1. Ca4Te3I2 (C2/m): r²SCAN+rVV10 electric field gradient V$_{zz}$ at I 8.28 ×10²¹ V/m², EFG asymmetry parameter η at the I site 0.19, I NQCC (absolute value) 138 MHz, highest I NQR frequency 41.0 MHz